Computed values

When Mo(CO)₆ adsorbed on the clean Cu₂O(111) surface (molecularly adsorbed at 0.81 per nm²) is calculated with r²SCAN+rVV10 (remark: partly dissociated, with a bond stretched by over 18%; a bond of the surface opens), the shortest Mo-Cu bond length between adsorbate and surface is 2.77 Å, the shortest O-Cu bond length between adsorbate and surface is 2.02 Å, the shortest C-Cu bond length between adsorbate and surface is 1.98 Å, the shortest C-O bond length between adsorbate and surface is 1.32 Å, the largest change in Mo-C bond length on adsorption is 0.378 Å and the largest change in C-O bond length on adsorption is 0.124 Å.